Calculated properties

Task: estimate the HSE06 result for Fe_Zr in free-standing monolayer 1T-ZrSe2 (remark: a carrier spreads over the cell; such sites, shapes and spins missed their lab check).
Answer: dNN(Fe–Se), q = 0 2.63 Å and Bader charge of Fe for the defect in charge state 0 1.24 e